formula; space group; system; functional; result
ZnCoS2; P-4m2, no. 115; temperature: 300; Boltzmann equation in r2SCAN; "mean width of the phonons, as a share of their frequency, at 300 K by the Boltzmann equation in r2SCAN 1.50 %; share of the lattice thermal conductivity that is tunnelling between modes at 300 K by the Boltzmann equation in r2SCAN 0.19 %"
Na2HgCd3Te5; P-1, no. 2; temperature: 300; Boltzmann equation in r2SCAN; mean width of the phonons, as a share of their frequency, at 300 K by the Boltzmann equation in r2SCAN 11.25 %
Sc2O2Te; P-3m1, no. 164; temperature: 300; Boltzmann equation in r2SCAN; "mean width of the phonons, as a share of their frequency, at 300 K by the Boltzmann equation in r2SCAN 2.03 %; share of the lattice thermal conductivity that is tunnelling between modes at 300 K by the Boltzmann equation in r2SCAN 1.72 %"
MnGe3O8; Cmmm; temperature: 300; Boltzmann equation in r2SCAN; "mean width of the phonons, as a share of their frequency, at 300 K by the Boltzmann equation in r2SCAN 0.83 %; share of the lattice thermal conductivity that is tunnelling between modes at 300 K by the Boltzmann equation in r2SCAN 1.31 %"